First-principles data

Crystal	Symmetry	Theory	Density of states within about 0.2 eV of the Fermi level [states/eV per atom]
GaBNSb	Pmm2	SCAN	0.186